Computed values

With r²SCAN, we obtain for the SnAlS2 (11-20) surface (R-3m, no. 166) (film thickness 5.2 Å) a work function of 5.2 eV.
Calculations on AgNiCo2 (P4mm, no. 99) with MACE-MPA-0 (machine-learned potential) yield an elastic constant C44 of 80.96 GPa, a Poisson's ratio (Hill average) of 0.308, a longitudinal speed of sound in a polycrystal of 5.091 km/s, a transverse speed of sound in a polycrystal of 2.683 km/s and an elastic Debye temperature of 381.6 K.
With r²SCAN, we obtain for the CuCoTi6 (100) surface (I4/mmm, no. 139) (film thickness 8.4 Å) a work function of 3.9 eV.
Calculations on Ga5AuTi6 (Immm, no. 71) with r2SCAN+SOC (remark: doubtful: it includes the strain energy of another functional's geometry) yield a formation energy of -0.5 eV/atom.